{"compound": "NiRhTa6", "space_group": "Pm-3", "method": "r2SCAN", "calculated density [g cm⁻³]": 15.60, "average nearest-neighbor distance [Å]": 2.622, "length of lattice vector a [Å]": 5.102, "average distance d_avg from Ta to the 14 nearest atoms [Å]": 2.965}
{"compound": "Lu3ScNb4Si4", "space_group": "I4mm", "method": "r2SCAN", "calculated density [g cm⁻³]": 7.505, "average nearest-neighbor distance [Å]": 2.781, "length of lattice vector a [Å]": 5.580, "cell parameter along the c axis [Å]": 14.98, "average distance d_avg from Sc to the 5 nearest atoms [Å]": 2.901, "average distance d_avg from Lu to the 5 nearest atoms [Å]": 2.905}
{"compound": "ordered HfSe0.25S0.75Te", "space_group": "Cm", "method": "r2SCAN+D3(BJ)", "calculated density [g cm⁻³]": 7.168, "average nearest-neighbor distance [Å]": 2.656, "length of lattice vector a [Å]": 13.10, "lattice parameter b [Å]": 7.572, "cell parameter along the c axis [Å]": 8.816, "interaxial angle β in the conventional cell [degrees]": 132.2}
{"compound": "NaAlSe2", "space_group": "I-42d", "method": "PBEsol", "calculated density [g cm⁻³]": 3.348, "average nearest-neighbor distance [Å]": 2.516, "length of lattice vector a [Å]": 6.643, "cell parameter along the c axis [Å]": 9.348, "average distance d_avg from Na to the 4 nearest atoms [Å]": 2.892}
{"compound": "RhNbAs", "space_group": "Pnma", "method": "r2SCAN", "calculated density [g cm⁻³]": 9.728, "average nearest-neighbor distance [Å]": 2.496, "length of lattice vector a [Å]": 6.456, "lattice parameter b [Å]": 3.888, "cell parameter along the c axis [Å]": 7.364, "average distance d_avg from As to the 9 nearest atoms [Å]": 2.618}
{"compound": "SnZn3Si2O9", "space_group": "C2", "method": "HSE06", "calculated density [g cm⁻³]": 3.990, "average nearest-neighbor distance [Å]": 1.748, "length of lattice vector a [Å]": 8.197, "lattice parameter b [Å]": 8.534, "cell parameter along the c axis [Å]": 6.340, "interaxial angle β in the conventional cell [degrees]": 104.9}
{"compound": "In9Al3P2Sb10", "space_group": "Cm", "method": "r2SCAN", "calculated density [g cm⁻³]": 5.192, "average nearest-neighbor distance [Å]": 2.653, "length of lattice vector a [Å]": 12.64, "lattice parameter b [Å]": 8.991, "cell parameter along the c axis [Å]": 13.48, "interaxial angle β in the conventional cell [degrees]": 90.01}
{"compound": "Ta2BaSe3S3", "space_group": "Cm", "method": "HSE06", "calculated density [g cm⁻³]": 5.422, "average nearest-neighbor distance [Å]": 2.460, "length of lattice vector a [Å]": 11.91, "lattice parameter b [Å]": 4.724, "cell parameter along the c axis [Å]": 9.578, "interaxial angle β in the conventional cell [degrees]": 108.8}
{"compound": "Nb4B7C", "space_group": "P-6m2", "method": "r2SCAN", "calculated density [g cm⁻³]": 6.561, "average nearest-neighbor distance [Å]": 1.949, "length of lattice vector a [Å]": 3.028, "cell parameter along the c axis [Å]": 14.64, "average distance d_avg from B to the 3 nearest atoms [Å]": 1.799, "average distance d_avg from C to the 3 nearest atoms [Å]": 1.748}
{"compound": "Ca5Bi2O2", "space_group": "P4/mmm", "method": "r2SCAN", "calculated density [g cm⁻³]": 4.957, "average nearest-neighbor distance [Å]": 2.563, "length of lattice vector a [Å]": 4.785, "cell parameter along the c axis [Å]": 9.515, "average distance d_avg from Ca to the 2 nearest atoms [Å]": 2.390}
{"compound": "Mg2CdHg5Se2Te6", "space_group": "P1", "method": "r2SCAN", "calculated density [g cm⁻³]": 6.467, "average nearest-neighbor distance [Å]": 2.744, "length of lattice vector a [Å]": 8.735, "lattice parameter b [Å]": 8.744, "cell parameter along the c axis [Å]": 9.087, "average distance d_avg from Cd to the 4 nearest atoms [Å]": 2.781}
{"compound": "ordered Sc2Al0.5In0.5Si2", "space_group": "P4/m", "method": "r2SCAN", "calculated density [g cm⁻³]": 4.000, "average nearest-neighbor distance [Å]": 2.576, "length of lattice vector a [Å]": 6.724, "cell parameter along the c axis [Å]": 3.985, "average distance d_avg from Al to the 4 nearest atoms [Å]": 2.578, "average distance d_avg from In to the 4 nearest atoms [Å]": 2.756}
{"compound": "Ir3MoTi3Hf", "space_group": "C2/c", "method": "r2SCAN", "calculated density [g cm⁻³]": 13.23, "average nearest-neighbor distance [Å]": 2.698, "length of lattice vector a [Å]": 6.354, "lattice parameter b [Å]": 12.44, "cell parameter along the c axis [Å]": 6.317, "interaxial angle β in the conventional cell [degrees]": 90.21}
{"compound": "Nb3GeC", "space_group": "Cmcm", "method": "r2SCAN", "calculated density [g cm⁻³]": 8.184, "average nearest-neighbor distance [Å]": 2.283, "length of lattice vector a [Å]": 3.344, "lattice parameter b [Å]": 10.55, "cell parameter along the c axis [Å]": 8.358, "average distance d_avg from Ge to the 8 nearest atoms [Å]": 2.694}
{"compound": "V2FeBaAg2O8", "space_group": "P-3m1", "method": "r2SCAN", "calculated density [g cm⁻³]": 5.573, "average nearest-neighbor distance [Å]": 1.902, "length of lattice vector a [Å]": 5.614, "cell parameter along the c axis [Å]": 6.973, "average distance between each Ag atom and its closest neighbour [Å]": 2.305}
{"compound": "ordered Si0.5Ge0.5SSe", "space_group": "P21", "method": "HSE06+D3", "calculated density [g cm⁻³]": 3.305, "average nearest-neighbor distance [Å]": 2.194, "length of lattice vector a [Å]": 6.271, "lattice parameter b [Å]": 7.964, "cell parameter along the c axis [Å]": 6.783, "interaxial angle β in the conventional cell [degrees]": 106.8}
{"compound": "Ga3Y2LaN6", "space_group": "C2", "method": "HSE06", "calculated density [g cm⁻³]": 5.969, "average nearest-neighbor distance [Å]": 2.018, "length of lattice vector a [Å]": 9.657, "lattice parameter b [Å]": 5.466, "cell parameter along the c axis [Å]": 6.430, "interaxial angle β in the conventional cell [degrees]": 90.32}
{"compound": "SnBaO2", "space_group": "Pmmn", "method": "HSE06", "remark": "doubtful: two programs disagree under PBEsol", "calculated density [g cm⁻³]": 4.840, "length of lattice vector a [Å]": 4.005}
{"compound": "In3Rh3Nb3LiNa2", "space_group": "Imm2", "method": "HSE06", "calculated density [g cm⁻³]": 8.301, "average nearest-neighbor distance [Å]": 2.737, "length of lattice vector a [Å]": 4.526, "lattice parameter b [Å]": 13.57, "cell parameter along the c axis [Å]": 6.414, "average distance d_avg from Li to the 8 nearest atoms [Å]": 2.732}
{"compound": "CrTa3Ti4N6", "space_group": "C2/m", "method": "r2SCAN", "calculated density [g cm⁻³]": 9.476, "average nearest-neighbor distance [Å]": 2.082, "length of lattice vector a [Å]": 6.004, "lattice parameter b [Å]": 8.427, "cell parameter along the c axis [Å]": 6.029, "interaxial angle β in the conventional cell [degrees]": 90.42}
{"compound": "Ga4Au3AgZr2Mg4", "space_group": "Pm", "method": "r2SCAN", "calculated density [g cm⁻³]": 7.929, "average nearest-neighbor distance [Å]": 2.684, "length of lattice vector a [Å]": 7.602, "lattice parameter b [Å]": 4.380, "cell parameter along the c axis [Å]": 8.311, "interaxial angle β in the conventional cell [degrees]": 107.9}
{"compound": "CuTiHf5Te2", "space_group": "Amm2", "method": "r2SCAN", "calculated density [g cm⁻³]": 11.48, "average nearest-neighbor distance [Å]": 2.777, "length of lattice vector a [Å]": 3.728, "lattice parameter b [Å]": 12.98, "cell parameter along the c axis [Å]": 7.528, "average distance d_avg from Hf to the 11 nearest atoms [Å]": 3.076}
{"compound": "Sr3BaO3", "space_group": "R3m", "method": "r2SCAN", "calculated density [g cm⁻³]": 3.823, "average nearest-neighbor distance [Å]": 2.449, "length of lattice vector a [Å]": 8.238, "cell parameter along the c axis [Å]": 9.938, "average distance d_avg from Ba to the 3 nearest atoms [Å]": 2.555, "average distance d_avg from Sr to the 3 nearest atoms [Å]": 2.435}
{"compound": "In3Al2GaP3Sb3", "space_group": "Pmm2", "method": "r2SCAN", "calculated density [g cm⁻³]": 4.729, "average nearest-neighbor distance [Å]": 2.525, "length of lattice vector a [Å]": 4.228, "lattice parameter b [Å]": 12.85, "cell parameter along the c axis [Å]": 5.987, "average distance d_avg from Al to the 4 nearest atoms [Å]": 2.496}